Calculated properties

compound	symmetry	theory	mixing enthalpy with respect to P42/mnm SiO2 and P42/mnm GeO2 [meV/atom]
Si3GeO8	Immm	rigid-ion Morse (force field)	13.33